Crystal, Symmetry, Method, Cohesive energy with SOC [eV atom⁻¹]
YAlWO6, P-31c, DFT-r2SCAN, 6.66
AlF6Ir, No. 148, DFT-r2SCAN, 4.59